Computed values

Calculations on the removal of one surface atom as CF4(g) on 4H-SiC(0001) with 1 ML of OH atop Si, after OH-to-F exchange at 6.1 sites per nm² (A = 0.98 nm² per surface cell) with rev-vdW-DF2//r²SCAN+rVV10 (remark: not checked against measurements; an upper bound; on the hexagonally stacked one of this polytype's two terraces; the starting surface has a lower form) yield a removal energy (at the easiest site found, with any ligands taken from the surface) of 15.75 eV.
Calculations on an N atom (in C2H9N2Si; bonded to 2 H and N; accepting an H bond from O, donating an H bond to O) of the adsorbed product of the step O-SiMe2(NMe2)* + N2H4 → O-SiMe2(NHNH2)* + HNMe2 (earlier: SiMe2(NMe2)2 binds at O-H and loses NMe2 as HNMe2) on α-cristobalite SiO₂(101) surface with 4.9 single silanol groups per nm² (coverage = 0.61/nm2) with PBEsol ΔSCF on r²SCAN+rVV10 geometries (remark: its lab check passed, but had no case like this; the product may have lower forms) yield a core-level N 1s binding energy (from the vacuum level of the adsorbate-free surface, calibrated to one measured line) of 405.98 eV.